ZrGa2Al3 (P-4m2)
functional: HSE06 hybrid DFT
lowest ω_opt(Γ) (< 0 if imaginary): 86.64 cm-1